{"compound": "GeSiO4", "space_group": "Cmmm", "system": "Al-for-Si substitution, 1 in 4", "method": "PBEsol", "a-axis lattice constant [Å]": 6.144, "b-axis lattice constant [Å]": 6.150, "cell parameter along the c axis [Å]": 2.814, "mean dopant–neighbour distance over the 6 closest atoms [Å]": 1.887, "lattice volume change on a per-atom basis [%]": 1.854}
{"compound": "Ag3Na5O4", "space_group": "I4/mmm", "method": "PBE", "a-axis lattice constant [Å]": 6.891, "cell parameter along the c axis [Å]": 8.357}
{"compound": "Sc2InGaO6", "space_group": "R3", "system": "Sn-for-Ga substitution, 1 in 4", "method": "PBEsol", "a-axis lattice constant [Å]": 5.334, "cell parameter along the c axis [Å]": 14.26, "mean dopant–neighbour distance over the 6 closest atoms [Å]": 2.136, "lattice volume change on a per-atom basis [%]": 2.534}
{"compound": "ZnO (zinc monoxide)", "system": "slab model of the (110) surface, about 10 Å thick", "method": "PBE", "a-axis lattice constant [Å]": 3.273, "b-axis lattice constant [Å]": 4.629, "mean nearest-neighbor separation [Å]": 1.952, "thickness between the outermost atoms [Å]": 8.195}